Task: estimate the HSE06 hybrid DFT result for a (100) film of ZrTiO4 (about 8 Å thick, with S for the outermost O).
Answer: calculated minimum vertical band gap 4.194 eV

Task: estimate the WC result for C-site B (B_C) (site 1 of 3) in SnSi4C3Ge2 in Cm (doped with 16.7% boron).
Answer: DOS within ~0.4 eV of EF 0.188 states/eV per atom

Q: What does DFT (PBEsol) give for a neutral S vacancy (V_S) (site 3 of 5) in Zn6S5Se in P3m1 (36-atom supercell, referenced to the pure elements)?
A: The E_form is 3.67 eV.

Task: estimate the PET-OMAD-S (machine-learned potential) result for ordered CdS0.2Te0.8 in Cm.
Answer: V/N 32.2 Å^3/atom

Q: What does r2SCAN meta-GGA give for CSi5 in Amm2?
A: The DOS within ~0.4 eV of EF is 0.075 states/eV per atom.

Q: What does DFT (PBE) give for the (11-20) face of PtCoOSe in R3m (t_film = 4.6 Å) (remark: doubtful: it includes the strain energy of another functional's geometry)?
A: The E_surf is 0.63 J m-2.

Task: estimate the PET-OMat-S (machine-learned potential) result for CoTi in Pm-3m.
Answer: V/N 13.3 Å^3/atom

Task: estimate the DFT (PBE) result for the (001) surface of alpha-Sr2VO4 in I4/mmm (19.1 Å film).
Answer: DOS within ~0.2 eV of EF 0.361 states/eV per atom, spin polarisation near the Fermi level 84.53 % and largest local magnetic moment (spin contribution) 0.834 μB

Task: estimate the PBE0@PBE result for the (11-20) surface of In2AlSb3 in P3m1 (6.8 Å film).
Answer: electron affinity 4.11 eV

Q: What does DFT (PBEsol) give for the (001) face of PtPdTe4 in P21/c (t_film = 13.3 Å)?
A: The average nearest-neighbor distance is 2.687 Å, the vertical distance between the film's topmost and bottommost nuclei is 11.68 Å and the shortest interatomic distance is 2.649 Å.

Task: estimate the DFT (PBEsol) result for O-site N (N_O) (2-fold site) in TiO2 (titanium dioxide) in Pnma (1 of 16 replaced).
Answer: largest local magnetic moment (spin contribution) 0.696 μB

When LaH2 (Fm-3m) is measured, the formation enthalpy is -210 kJ/mol.
Task: estimate the WC result for fluorite-type lanthanum dihydride.
Answer: formation energy from the elements -0.74 eV/atom

Experimentally, bulk Sb2Se1.5Te1.5 (alloy) has an optical gap of 0.09 eV (optical properties).
Q: What does HSE06@PBE give for a sheet of Sb4Se3Te3 in Pm (2 layers)?
A: The calculated band gap is 0.63 eV.

Q: What does DFT-LDA give for a neutral Al vacancy in AlNbCo6 in P4/mmm (32-atom cell, from the pure elements)?
A: The E_form is 4.05 eV.

As measured, bulk Al (Fm-3m) has a band gap of 0 eV (a metal, no gap).
Q: What does MS2 give for the (10-10) face of hcp aluminum (t_film = 9.8 Å)?
A: The calculated band gap is 0.00 eV.

Task: estimate the AM05 result for the (11-20) face of ScZn2Te3H in P-6m2 (t_film = 7.8 Å).
Answer: electron affinity 4.32 eV

Q: What does DFT-LDA give for Nb-site Hf (Hf_Nb) in NbW2CrP2 in P4mm (1 of 4 replaced) (remark: doubtful: it includes the strain energy of another functional's geometry)?
A: The ΔE_sub is -0.01 eV.

Task: estimate the rev-vdW-DF2 result for an atomically thin sheet of BAs (boron arsenide) in P3m1 (number of layers: 4) (remark: doubtful).
Answer: electron affinity 4.43 eV

Q: What does MACE-MPA-0 (machine-learned potential) give for In5GaN3As3 in P31m?
A: The arithmetic mean of the Voigt and Reuss shear moduli is 21.85 GPa, the VRH-averaged elastic modulus E is 59.61 GPa, the C11 is 96.67 GPa, the C12 is 55.99 GPa, the C13 is 56.37 GPa and the C33 is 134.4 GPa.

Task: estimate the rSCAN result for N-site P (P_N) (next to 5 Ti and 1 Zr) in ordered Zr0.25Ti0.75N in Cmmm (1 of 16 replaced).
Answer: DOS within ~0.4 eV of EF 0.420 states/eV per atom

Task: estimate the RPBE result for a (110) slab of CoFe (about 8 Å thick, with titanium in place of the outermost iron) (remark: doubtful).
Answer: vacuum work function 3.75 eV

Q: What does DFT (PBE) give for ordered Ga0.2Al0.8P in Cm?
A: The cell parameter a is 6.744 Å, the unit-cell parameter b is 3.894 Å and the c is 16.05 Å.

Measurements on Al2O3 (corundum (α), R-3c) find a formation enthalpy of -399.09 kcal/mol (298 K).
Q: What does r2SCAN meta-GGA give for theta-aluminum oxide in C2/m (remark: doubtful: it includes the strain energy of another functional's geometry)?
A: The formation energy from the elements is -3.25 eV/atom.

Q: What does DFT (PBEsol) give for the (001) face of Ta2WSi6 in C222 (t_film = 13.1 Å) (remark: doubtful: it includes the strain energy of another functional's geometry)?
A: The E_surf is 2.57 J m-2.

Q: What does DFT-LDA give for Se-site Bi (Bi_Se) in a sheet of Sb2SeTe2 (at an equibiaxial in-plane strain of +1.2%, 1 of every 7 replaced) (remark: doubtful)?
A: The total spin moment ms of the cell is 0.014 μB and the largest local magnetic moment (spin contribution) is 0.001 μB.

In experiments on Nb (Im-3m), the bulk modulus is 170 GPa (polycrystal, 293 K).
Task: estimate the DFT (PBE) result for Nb (niobium) in Im-3m.
Answer: bulk modulus B0 171 GPa

Task: estimate the DFT (PBEsol) result for a neutral P vacancy (V_P) in zinc-blende gallium phosphide (cell size N_atoms = 32).
Answer: average outward relaxation of the first-neighbor shell around the defect -0.195 Å and maximum atomic displacement in the host lattice 0.195 Å

Task: estimate the HSE06 hybrid DFT result for AlB3P2As2 in R3m.
Answer: calculated band gap 0.92 eV

Q: What does r2SCAN+D3(BJ) give for Zn-site Cd (Cd_Zn) in cubic perovskite rubidium zinc fluoride in Pm-3m (1 of 8 replaced)?
A: The calculated largest energy gap near the Fermi level is 4.350 eV and the calculated E_gap (HOMO-LUMO) is 4.350 eV.

Task: estimate the MACE-MPA-0 (machine-learned potential) result for InAlS3 in R3c.
Answer: C44 25.19 GPa, maximum zone-centre vibrational frequency of the computational cell 329.4 1/cm, Voigt-Reuss-Hill Poisson ratio ν_VRH 0.327, longitudinal sound velocity vl (polycrystalline) 5.553 km/s, aggregate shear-wave velocity VS 2.818 km/s and θD^el 347.3 K

Task: estimate the DFT (PBE) result for Mg-site Au (Au_Mg) (site 3 of 3) in Mg5ZnO6 in C2/m (doped with 6.67% gold).
Answer: total spin moment ms of the cell 1 μB and largest local magnetic moment (spin contribution) 0.443 μB

Task: estimate the DFT (PBEsol) result for Ta2NbC3 in C2/m.
Answer: cell parameter a 13.71 Å, unit-cell parameter b 3.142 Å, c 6.286 Å, theoretical density 12.37 g/cm3, average nearest-neighbor distance 2.212 Å and lattice parameter β (conventional cell) 103.3 degrees